Calculated properties

## h-BN (P63/mmc), Mg on B's site next to a vacancy of N, at the measured lattice, charge -1, spin 1/2, about Cs symmetry, nucleus: N with 3 B at 1.44 to 1.45 Å, 3.28 Å from the atom with the most spin, mean of 2 alike
HSE06 results
isotropic ¹⁴N hfcc: 1.65 MHz
dipolar hyperfine coupling T of ¹⁴N (A∥ = A_iso + 2T): 0.41 MHz
¹⁴N quadrupole coupling constant e²qQ/h: -0.14 MHz
η: 0.13
net spin within the atom's Voronoi cell: 0.009 electrons
net s-electron spin within the atom's projector augmented-wave sphere: 0.001 electrons

## single germanium vacancy near the boundary between SiO2 and (110) Si0.75Ge0.25 pseudomorphically strained to silicon, d = 4.8 Å into Si0.75Ge0.25, interface 1, 1 Ge + 3 Si neighbours bonded to the site, E_F at VBM of Si0.75Ge0.25, Ge reference
r²SCAN results
remark: one site in one model; the carrier is trapped on other atoms nearby; not checked against measurements
E_f (q = -1): 3.61 eV

## amorphous In-Ga-O with In:Ga = 1:2, O atom (neighbours Ga at 1.95 Å (which has 5 O), Ga at 1.99 Å (6 O), In at 2.13 Å (6 O), Ga at 2.34 Å (5 O); 2.4 Å from the defect) at interstitial H (charge -1; as H on metal; nearest metals Ga at 1.7 Å, Ga at 1.9 Å, In at 3.3 Å, Ga at 3.4 Å and Ga at 3.4 Å)
r²SCAN results
remark: not checked against measurements; a learned potential made the glass; usually not the lowest form at this charge; without the cell's charged background, about 0.2 eV higher per unit of positive charge; with the core hole its sign may differ
O 1s XPS binding energy shift (initial-state approximation) referenced to the mean of all O sites in the defect-free film: -0.60 eV
initial-state chemical shift of the O 1s XPS binding energy from the same atom's defect-free value: -0.67 eV

## beta-Si3N4 (P63/m), silicon antisite on the nitrogen site adjacent to a boron dopant on a silicon site, at the N site with 3 Si neighbors (average distance 1.73 Å), spin moment 1 μB in the -1 charge state and 0 μB in the -2 charge state, with the -2 charge state in a metastable structure
HSE06 results
remark: one charge is never the lowest (negative U); the same atoms are lower as another defect
(−2/−1) charge transition level above the VBM: 4.96 eV
(−2/−1) charge transition level below the CBM: 0.81 eV

## Zn2SnO4 (P4122) with 12.5% of the Zn sites occupied by Ga (3.1×10²¹ cm⁻³), neutral dopant in a periodic supercell, site coordinated by 6 O, undoped r2SCAN lattice parameters, site symmetry 2, without SOC
r²SCAN results
remark: not checked against measurements; another form is close in energy, and other methods may prefer it
Fermi level relative to the conduction band minimum: 1.925 eV

## reaction Zr(MeCp)2* + H* → Zr(MeCp)* + MeCpH* on Al-terminated D023-ZrAl3(110), MeCpH: 1-methylcyclopentadiene
optB88-vdW//rev-vdW-DF2 results
remark: the same calculation in rev-vdW-DF2 missed its lab check; the saddle is only one stage's, and another may be higher; DFT didn't follow the whole path; an earlier saddle may be higher
reaction barrier referenced to the separately adsorbed reactants: 0.77 eV

## the gas-phase ion-pair formation e⁻ + SiF2(SMe) → SiF2⁻ + SMe⁺ (rearranged) + e⁻
CCSD(T)//ωB97X-D3(BJ) results
remark: not checked against measurements
thermochemical threshold at 0 K: 9.22 eV

## hydroxylated monoclinic ZrO2 (001) facet with 7.5 μ-OH groups per nm², N atom (in C6H18HfN3; bonded to 2 C and Hf; one of 2 alike) of the adsorbed product of the step O-H* + Hf(NMe2)4 → O-Hf(NMe2)3* + HNMe2, surface coverage 0.93 nm⁻²
r²SCAN ΔSCF on r²SCAN+rVV10 geometries results
remark: its lab check passed, but had no case like this; the product may have lower forms
E_B(N 1s) (adsorbate-free surface E_vac = 0, calibrated to one experimental line): 402.28 eV

## H elimination from Mo((CH3)3CN)2(N(CH3)2)2* to Mo(CH3C(CH2)(CH3)N)((CH3)3CN)(N(CH3)2)2* + H* on the Mo(321) slab precovered by 5.4 CH3 species per nm², supercell area of 1.67 nm²
harmonic transition-state theory on optB88-vdW//rev-vdW-DF2 results
remark: the same calculation in rev-vdW-DF2 missed its lab check on clean surfaces' barriers; the layer rearranges into a higher form than its reference, and a lower one may exist; the search may have missed a lower arrangement of the layer; may be too fast, as any rise to the separated fragments isn't counted
log10 of the reactive sticking probability at 300 °C, assuming no blocking by the layer: -1.4

## gaseous TiCl3(NH3), name: amminetrichlorotitanium
G0W0@ωB97X-D3(BJ)//ωB97X-D3(BJ) results
remark: not checked against measurements
ionisation energy of occupied level 1, counted from the highest, degenerate levels grouped: 8.1 eV
ionisation energy of occupied level 2, counted from the highest, degenerate levels grouped: 11.1 eV
ionisation energy of occupied level 3, counted from the highest, degenerate levels grouped: 11.5 eV
ionisation energy of occupied level 4, counted from the highest, degenerate levels grouped: 11.7 eV
ionisation energy of occupied level 5, counted from the highest, degenerate levels grouped: 11.7 eV
ionisation energy of occupied level 6, counted from the highest, degenerate levels grouped: 11.9 eV

## amorphous In-Ga-O with In:Ga = 1:1, O atom (bonded to 2 In and 1 Ga at 1.84 to 2.12 Å), sample 6, generated by quenching, no defect introduced
r²SCAN results
remark: such values missed their lab check; a learned potential made the glass
electric quadrupole coupling constant C_Q of the O-17 nucleus: 5.20 MHz
quadrupole asymmetry parameter η: 0.39

## near-interface As dangling-bond trap with Al, Ga and In back bonds (one of each) for Al2O3 on As-terminated In0.5Ga0.5As(001), 1.1 Å into the In0.5Ga0.5As from interface 1, the upper As-terminated (001) face of In0.5Ga0.5As against Al2O3, total charge 0, reaction: As-H + H2O → As-OH + H2
r²SCAN+rVV10 + transition-state theory with a kT/h prefactor results
remark: one path at one site in one model; an end point may not be fully relaxed; may include a change elsewhere in the stack; more than one step, with one saddle converged; not checked against measurements
log10 of the ZPE-corrected forward rate constant in s⁻¹ at 125 °C: -9.3
log10 of the ZPE-corrected forward rate constant in s⁻¹ at 400 °C: 0.0

## cyclo[C(CH)CHCHCHCH] adsorbed on Si-terminated HfSi(210) (axes b < c < a)
rev-vdW-DF2 results
net atoms-in-molecules (AIM) charge of the adsorbate: -1.54 e
work-function difference between the surface with and without the adsorbate, one adsorbate per 1.07 nm²: -0.34 eV
highest harmonic vibrational frequency of the adsorbate: 3146 1/cm

## beta-Ga2O3, titanium dopant on a gallium site adjacent to a silicon dopant on a gallium site, charge +1, spin 1/2, on the Ga site with 4 O at a mean 1.84 Å and the Ga site with 6 O at a mean 2.00 Å, about Cs symmetry, nucleus: Ga with 6 O at 1.93 to 2.08 Å, 3.07 Å from the atom with the most spin, mean of 2 alike
r²SCAN on HSE06 geometries results
remark: the isotropic part lacks core polarization; in a test radical the isotropic part was over 25% off the all-electron value
gallium-69 contact hyperfine constant: 218 MHz
Ga-69 dipolar hyperfine constant A_dip (A∥ = A_iso + 2A_dip): 1.26 MHz

## amorphous In-Ga-O with In:Ga = 1:5, Ga atom (bonded to 4 O; 3.75 Å from the defect) at interstitial H (charge -1; as a hydroxyl; nearest metals Ga at 2.4 Å, Ga at 2.5 Å, In at 2.6 Å, Ga at 3.0 Å and Ga at 3.1 Å)
r²SCAN results
remark: such values missed their lab check; a learned potential made the glass; metals trap two of the electrons, and in HSE06 such forms are almost never as stable as charge +1
nuclear quadrupole coupling constant C_Q of ⁷¹Ga: -14.6 MHz
quadrupole asymmetry parameter η: 0.67

## Ta4N5 (I4/m), molybdenum diffusing interstitially
HSE06 on r²SCAN geometries results
remark: not checked against measurements; a hybrid on so coarse a k-mesh is unreliable in a metal
migration energy for three-dimensional diffusion: 5.06 eV

## reaction Cu(Me-amd)* → Cu* + Me-amd* on Al/Cu-terminated η2-CuAl(001) (axes b < c < a), Me-amd: N,N'-dimethylacetamidinate
r²SCAN+rVV10//rev-vdW-DF2 results
remark: the same calculation in rev-vdW-DF2 missed its lab check
transition-state energy relative to the adsorbed reactant: 0.68 eV
transition-state energy relative to the gas-phase reactant: -4.28 eV

## the reaction RuOF4* → RuOF3* + F* on Ru(0001) precovered with 11.8 Si per nm², 1.02 nm² cell
RPBE//rev-vdW-DF2 results
remark: the surface itself rearranges; an adsorbed state may be short-lived; it may split as it lands; the layer has a lower arrangement that the search missed; further bonds break past the saddle
transition-state energy relative to the adsorbed reactant: 0.01 eV

## amorphous Ga-Zn oxide (Ga:Zn = 2:1), Ga atom (with a share of the trapped electrons; neighbours O at 1.88, 1.93 and 1.95 Å; nearest metal Zn at 2.42 Å; 2.78 Å from the defect) at interstitial H (charge -1; as a hydroxyl; nearest metals Ga at 2.4 Å, Ga at 2.6 Å, Ga at 2.8 Å, Ga at 2.9 Å and Ga at 3.1 Å)
r²SCAN results
remark: a learned potential made the glass; metals trap two of the electrons
increase in s-electron count within the atomic sphere relative to the same atom without the defect: 0.14

## germanium interstitial in amorphous AlN, E_F = (E_VBM + E_CBM)/2
HSE06 on r²SCAN geometries results
remark: not checked against measurements; a learned potential made the glass; no lower charge was tried
ground-state charge state: 2 e

## In-Ga-Zn oxide (amorphous, 10:1:1 metal atomic ratio), In atom (bonded to 5 O; 3.15 Å from the defect) at interstitial H (charge +1; as a hydroxyl; nearest metals In at 2.4 Å, In at 2.6 Å, In at 2.7 Å, In at 2.8 Å and In at 3.1 Å)
LAK on r²SCAN geometries results
remark: such values missed their lab check, which had only other elements; a learned potential made the glass
nuclear quadrupole interaction constant C_Q(¹¹⁵In): -156 MHz

## reaction Ir(EtCp)(CO)2* → Ir(CO)2* + (EtCp)* on Ir(111) precovered with 5.6 CO per nm², supercell area of 1.61 nm²
harmonic transition-state theory on RPBE//rev-vdW-DF2 results
remark: may be too fast, as any rise to the separated fragments isn't counted; the reactant is unbound in this method, so this means little
log10 k_fwd (s⁻¹) at 200 °C: 6.5
log10 k_fwd (s⁻¹) at 300 °C: 7.7
log10 k_fwd (s⁻¹) at 400 °C: 8.6

## CH2C(O)CHC(CH2)O* dissociation to CH2C(O)CHC(CH)O* + H* at the (100) surface of rhodium
optB88-vdW//rev-vdW-DF2 results
remark: the same calculation in rev-vdW-DF2 missed its lab check
transition-state energy relative to the adsorbed reactant: 0.86 eV

## amorphous In-Ga-Zn oxide (In:Ga:Zn = 1:2:1), Zn atom (bonded to 4 O; 3.99 Å from the defect) at an O vacancy holding one H (charge -1; as H on metal; the missing O was bonded to 1 In, 1 Ga and 1 Zn; nearest metals Ga at 1.6 Å, Zn at 1.7 Å, In at 2.5 Å, Zn at 3.2 Å and Ga at 3.2 Å)
LAK on r²SCAN geometries results
remark: such values missed their lab check; a learned potential made the glass; metals trap two of the electrons, and in HSE06 such forms are almost never as stable as charge +1
⁶⁷Zn C_Q: -20.9 MHz